Calculated properties

fluorine-terminated m-HfO2(-111) with a F surface density of 18.3 nm⁻², top Hf atom (originally bonded to 6 F; already out on the surface, 6.3 Å from its lattice site) carrying 1 acnac (the surface has 1 F fewer; acnac = 4-iminopent-2-en-2-olate), in a rebuilt form of the surface, 1.31 nm² cell by r2SCAN+rVV10 (remark: the surface has many rebuilt forms, and lower ones may exist; the surface is metastable, as it has a lower form) -> net Bader charge on the Hf atom 2.80 e, total ligand charge by Bader partitioning -0.45 e, outward shift of the Hf atom -0.55 Å, minimum bond length of the Hf atom to the surface 2.12 Å, number of bonds still linking the Hf atom to the surface 4
HfF4(100) with one added HfF4 unit, added Hf atom (originally bonded to 6 F) carrying 1 CO, 1.52 nm² cell by r2SCAN+rVV10 -> net Bader charge on the Hf atom 2.86 e, total ligand charge by Bader partitioning 0.07 e, outward shift of the Hf atom 0.11 Å, minimum bond length of the Hf atom to the surface 2.06 Å, number of bonds still linking the Hf atom to the surface 4
amorphous HfOF2, top Hf atom (originally bonded to 6 F) carrying 4 C2H5 (the surface has 4 F fewer), 1.39 nm² cell by r2SCAN+rVV10 (remark: one site of one small amorphous model) -> net Bader charge on the Hf atom 2.37 e, total ligand charge by Bader partitioning -2.00 e, outward shift of the Hf atom 0.16 Å, minimum bond length of the Hf atom to the surface 2.09 Å, number of bonds still linking the Hf atom to the surface 2
chlorinated m-HfO2(-111) with 9.2 Cl/nm², top Hf atom (originally bonded to 4 O and 3 Cl) carrying 1 dmpe (dmpe = 1,2-bis(dimethylphosphino)ethane), 1.31 nm² cell by r2SCAN+rVV10 (remark: includes the strain of a crowded layer) -> net Bader charge on the Hf atom 2.36 e, total ligand charge by Bader partitioning 0.37 e, outward shift of the Hf atom 3.87 Å, minimum bond length of the Hf atom to the surface 2.50 Å, number of bonds still linking the Hf atom to the surface 3